{"formula": "amorphous HfO2 with 6.7 OH per nm²", "case": "reaction [C2H3O2]* + HfCpCl3 → Cl* + [C2H3O2]Hf(C5H5)Cl2* (HfCpCl3 = trichloro(cyclopentadienyl)hafnium) at a full inhibitor layer of acetic acid (bound by AcOH + OH* → C2H3O2* + H2O; 6.7 per nm²), less one molecule per cell,, 1.19 nm² cell, gas at 10 Pa", "xc": "transition-state theory on rev-vdW-DF2//r2SCAN+rVV10", "remark": "not checked against measurements; an unconfirmed saddle; one patch of a glass that a learned potential made; other bonds change too; the product can fall back, so it assumes a further step that takes 1 s; with estimated vibrations", "log10 of the site-normalized net reaction rate in s⁻¹ at 150 °C, with competing channels neglected": -13.6, "log10 of the site-normalized net reaction rate in s⁻¹ at 250 °C, with competing channels neglected": -13.9, "log10 of the site-normalized net reaction rate in s⁻¹ at 350 °C, with competing channels neglected": -14.0}
{"formula": "bare TiN(100) surface", "case": "reaction [C4H9S]* + MoO2Br2 → Br* + [C4H9S]MoO2Br* at a full inhibitor layer of butanethiol (bound by BuSH → C4H9S* + ½ H2; 5.6 per nm²), less one molecule per cell,, lateral cell area 1.78 nm², under 10 Pa of gas", "xc": "transition-state theory on optB88-vdW//r2SCAN+rVV10", "remark": "not checked against measurements; a higher saddle may lie on the way; from a constrained structure, not a true saddle; in the adsorbed product the ligand only bridges to the surface; its electronic state is in doubt; other bonds change too; the product can fall back, so it assumes a further step that takes 1 s; the reference layer relaxed to a lower form; the top is only an upper limit; the top may be a constrained point on the way into the layer; the top of the way in, as none of the reaction's own was located; with estimated vibrations", "log10 of the site-normalized net reaction rate in s⁻¹ at 250 °C, with competing channels neglected": -3.7, "log10 of the site-normalized net reaction rate in s⁻¹ at 400 °C, with competing channels neglected": -3.3}
{"formula": "clean (110) surface of tungsten", "case": "(cyclopentadienyl)tris(dimethylamido)hafnium adsorbed on a full inhibitor layer of aniline (bound by aniline → C6H6N* + ½ H2; 2.7 per nm²), less one molecule per cell,, 1.48 nm² periodic slab model", "xc": "transition-state theory on optB88-vdW//r2SCAN+rVV10", "remark": "not checked against measurements; its electronic state is in doubt; with estimated vibrations", "activation energy of non-dissociative desorption at 250 °C (Arrhenius) [eV]": 1.16, "decadic logarithm of the molecular desorption rate constant in s⁻¹ at 150 °C": 5.3, "decadic logarithm of the molecular desorption rate constant in s⁻¹ at 250 °C": 7.9, "decadic logarithm of the molecular desorption rate constant in s⁻¹ at 350 °C": 9.7}
{"formula": "amorphous SiO2 with 4.1 OH per nm²", "case": "dicarbonyl(cyclopentadienyl)(ethyl)ruthenium adsorbed on a full inhibitor layer of acetic acid (bound by AcOH + OH* → C2H3O2* + H2O; 3.4 per nm²), 1.45 nm² cell", "xc": "transition-state theory on rev-vdW-DF2//r2SCAN+rVV10", "remark": "not checked against measurements; one patch of a glass that a learned potential made; the slab has a lower form; with estimated vibrations", "activation energy of non-dissociative desorption at 250 °C (Arrhenius) [eV]": 0.54, "decadic logarithm of the molecular desorption rate constant in s⁻¹ at 150 °C": 11.5, "decadic logarithm of the molecular desorption rate constant in s⁻¹ at 250 °C": 12.7}
{"formula": "clean (0001) surface of ruthenium", "case": "reaction Ru(EtCp)2 → C14H17Ru* + H* (by C-H scission; Ru(EtCp)2 = bis(ethylcyclopentadienyl)ruthenium) at a full inhibitor layer of p-toluidine (bound by toluidine → C7H8N* + ½ H2; 1.9 per nm²), less one molecule per cell,, 1.57 nm² periodic slab model", "xc": "r2SCAN+rVV10", "transition-state C–H distance (reacting atoms) [Å]": 1.53, "transition-state H–Ru distance (reacting atoms) [Å]": 1.73, "transition-state C–Ru distance (reacting atoms) [Å]": 2.10}